DFT results

ScRu2Al10 [Cmcm]; DFT-r2SCAN; permittivity at 633 nm (ε1): 4.7; permittivity at 633 nm (ε2): 30
AgBiSeS [P63mc]; r2SCAN+rVV10; hole mass (in the ab plane): 1.1 m_e; hole mass (along c): 1.5 m_e
VCoRu2 [P4/mmm]; DFT-HSE06; theoretical band gap: 0.00 eV
LaAcBiN [P4/nmm]; r2SCAN+rVV10; electron density of states mass: 0.59 m_e; effective density of conduction states at 300 K: 1.1e+19 per cm³; distance to the next conduction band: 0.00 eV; hole mass: 0.48 m_e; hole density of states mass: 2.1 m_e; effective density of valence states at 300 K: 7.5e+19 per cm³
benzonitrile (C7H5N) [Pc]; r2SCAN+rVV10; distance to the next valence band: 0.00 eV
Ba2MgTe3O12 [R-3m]; DFT-r2SCAN; r2SCAN gap without the coupling: 2.48 eV
Na3Sr2TcO6 [C2/m]; DFT-r2SCAN; mean Bader basin volume (Na): 8.8 Å³; mean Bader basin volume (Sr): 16.5 Å³; mean Bader basin volume (Tc): 10.2 Å³; mean Bader basin volume (O): 16.3 Å³
C15H15NO4S [P-1]; r2SCAN+rVV10; quadrupole coupling size (S): 13.3 MHz; highest NQR line (S): 6.67 MHz